First-principles data

Crystal  Space group  Case  Method  Remark  Result
Si  -  C_{i}-N_{i} associate, charge -1, Cs symmetry, local vibrational mode: the 3rd highest of 6  r2SCAN  -  kinetic energy distribution (KED) fraction for the C atom in the defect 0.70; squared amplitude of the normalized mass-weighted eigenvector on a Si atom 1.77 Å from the defect N 0.19; squared amplitude of the normalized mass-weighted eigenvector on a Si atom 1.74 Å from the defect N 0.09; angle between ⟨100⟩ and the displacement of the defect C atom 21 °
alpha-quartz SiO2  P3221  C on Si's site next to interstitial Li, charge +1, C2 symmetry, local vibrational mode: the 2nd highest of 3, in a phonon gap  r2SCAN  -  fraction of the mode's kinetic energy on an O atom 1.43 Å from the defect's C (larger fraction of 2 such atoms) 0.21; fraction of the mode's kinetic energy on an O atom 1.36 Å from the defect's C (larger fraction of 2 such atoms) 0.17; fraction of the mode's kinetic energy on an O atom 1.43 Å from the defect's C (smaller fraction of 2 such atoms) 0.15; kinetic energy distribution (KED) fraction for the C atom in the defect 0.13; fraction of the mode's kinetic energy on an O atom 1.36 Å from the defect's C (smaller fraction of 2 such atoms) 0.12
monoclinic HfO2  P21/c  Ca_{Hf}-H_{i} associate, charge -1, C1 symmetry, local vibrational mode: the highest of 3, mainly a stretch of O-H  r2SCAN  -  kinetic energy distribution (KED) fraction for the H atom in the defect 0.94; normalized kinetic energy distribution (KED) weight in the mode for a neighboring O atom 0.99 Å away from the defect's H 0.06
monoclinic InGaZnO4 (indium gallium zinc oxide)  P2/m  Sn_{Ga}-O_{i} associate, Ga and Zn ordered in rows, charge -1, Cs symmetry, local vibrational mode: the 2nd highest of 2 found about its light atoms, mainly a stretch of Sn-O  r2SCAN  further local modes may be missing  kinetic energy distribution (KED) fraction for the O atom in the defect 0.34; squared amplitude of the normalised mass-weighted eigenvector on a nearby O atom (highest value among 3 such atoms) 0.19; modal KE fraction (nearby O, 2nd highest value of 3) 0.14; normalised kinetic energy distribution (KED) weight of the O atom contributing 3rd most to the mode out of 3 nearby 0.09; squared amplitude of the normalized mass-weighted eigenvector on a Sn atom 1.93 Å from the defect O 0.02
β-Si3N4  -  N_{Si}, charge -3, C1 symmetry, local vibrational mode: the only one found about its light atoms, in a phonon gap  r2SCAN  further local modes may be missing; may lie within the host's longitudinal optical band  modal KE fraction (N neighbor, 1.63 Å from defect N) 0.29; kinetic energy distribution (KED) fraction for the N atom in the defect 0.21; kinetic energy fraction of the mode localized on a Si atom near the defect 0.16; modal KE fraction (N neighbor, 1.48 Å from defect N) 0.10; squared amplitude of the normalized mass-weighted eigenvector on a Si atom 1.89 Å from the defect N 0.05; polar angle θ of the displacement relative to c (defect N) 87 °
4H-SiC  P63mc  Ti on Si's site next to interstitial H, 4H polytype, charge +1, Cs symmetry, local vibrational mode: the highest of 2, mainly a stretch of C-H  r2SCAN  -  kinetic energy distribution (KED) fraction for the H atom in the defect 0.94; squared amplitude of the normalized mass-weighted eigenvector on a C atom 1.08 Å from the defect H 0.06; polar angle θ of the displacement relative to c (defect H) 9 °
wurtzite GaN  P63mc  Al on Ga's site next to interstitial H, charge +1, Cs symmetry, local vibrational mode: the 2nd highest of 6  r2SCAN  may lie within the host's longitudinal optical band  kinetic energy fraction of the mode localized on a N atom near the defect 0.35; normalized kinetic energy distribution (KED) weight in the mode for a neighboring N atom 1.01 Å away from the defect's H 0.11; kinetic energy distribution (KED) fraction for the Al atom in the defect 0.07; fraction of the mode's kinetic energy on an N atom 1.88 Å from the defect's Al (larger fraction of 2 such atoms) 0.05; kinetic energy distribution (KED) fraction for the H atom in the defect 0.04; fraction of the mode's kinetic energy on an N atom 1.88 Å from the defect's Al (smaller fraction of 2 such atoms) 0.02
baddeleyite (ZrO2)  -  C_{O}-Mg_{Zr} associate, charge +2, at a 3-fold site of O, C1 symmetry, local vibrational mode: the highest of 3, mainly a stretch of O-C  r2SCAN  -  kinetic energy distribution (KED) fraction for the C atom in the defect 0.59; normalized kinetic energy distribution (KED) weight in the mode for a neighboring O atom 1.30 Å away from the defect's C 0.34; normalized kinetic energy distribution (KED) weight in the mode for a neighboring O atom 1.34 Å away from the defect's C 0.06